Computed values

## YPd2Ga (space group Pnma), interchange of one Ga atom and one Pd atom, charge: 0
r2SCAN results
energy to exchange two nearby atoms: 1.06 eV